Computed values

Task: estimate the SOGGA result for the (100) surface plane of tetragonal CoTi2Ge2 (P4/mbm) (12.1 Å thick layer) (remark: doubtful: it includes the strain energy of another functional's geometry).
Answer: E_surf 2.20 J/m^2

Q: What does DFT-HSE06 give for the (110) surface plane of cubic NiCuTe (F-43m) (8.2 Å thick layer) (remark: doubtful: it includes the strain energy of another functional's geometry)?
A: The E_surf is 0.72 J/m^2.

Q: What does r2SCAN+rVV10 give for the (010) surface plane of orthorhombic Ni5Si2 (Cccm) (11.0 Å thick layer)?
A: The E_surf is 2.62 J/m^2.

Q: What does N12 give for the (110) surface of Ba3Mg2 (P4/mmm) (12.1 Å film) (remark: doubtful: it includes the strain energy of another functional's geometry)?
A: The E_surf is 0.45 J/m^2.

Task: estimate the DFT-HSE06 result for the (110) surface plane of tetragonal Ir8Cu (I4/mmm) (17.2 Å thick layer) (remark: doubtful: it includes the strain energy of another functional's geometry).
Answer: E_surf 3.20 J/m^2

Q: What does WC give for the (001) surface plane of tetragonal Al2MoO6 (P42/mnm) (17.1 Å thick layer) (remark: doubtful: it includes the strain energy of another functional's geometry)?
A: The E_surf is 1.63 J/m^2.

Q: What does optB88-vdW give for the (110) surface of CoNiCu (P4mm) (3.5 Å film) (remark: doubtful: it includes the strain energy of another functional's geometry)?
A: The E_surf is 2.48 J/m^2.

Task: estimate the HISS result for the (10-10) surface of LaRuIn (P-62m) (12.9 Å film) (remark: doubtful: it includes the strain energy of another functional's geometry).
Answer: E_surf 0.93 J/m^2

Task: estimate the DFT-r2SCAN result for the (100) surface of Ti2NbZn (I4/mmm) (5.9 Å film).
Answer: E_surf 2.00 J/m^2

Task: estimate the DFT-r2SCAN result for the (11-20) surface of HfTiNbN3 (P3m1) (9.3 Å film).
Answer: E_surf 2.54 J/m^2

Task: estimate the MACE-MPA-0 (machine-learned potential) result for the (11-20) surface plane of hexagonal NbPtCu (P-6m2) (10.8 Å thick layer).
Answer: E_surf 1.91 J/m^2

Task: estimate the DFT-PBEsol result for the (100) surface plane of tetragonal LaCoGeN (P4/nmm) (3.8 Å thick layer).
Answer: E_surf 1.37 J/m^2

Q: What does DFT-HSE06 give for the (10-11) surface of W4Ni9 (R-3m) (11.8 Å film) (remark: doubtful: it includes the strain energy of another functional's geometry)?
A: The E_surf is 2.59 J/m^2.

Task: estimate the DFT-HSE06 result for the (001) surface plane of cubic SnSSe (F-43m) (10.6 Å thick layer).
Answer: E_surf 0.27 J/m^2

Task: estimate the DFT-PBEsol result for the (11-20) surface plane of hexagonal Zr4ZnInC2 (P-6m2) (6.6 Å thick layer).
Answer: E_surf 1.94 J/m^2

Task: estimate the DFT (LDA) result for the (101) surface of Hf4FeSi (P4/mcc) (6.1 Å film) (remark: doubtful: it includes the strain energy of another functional's geometry).
Answer: E_surf 2.41 J/m^2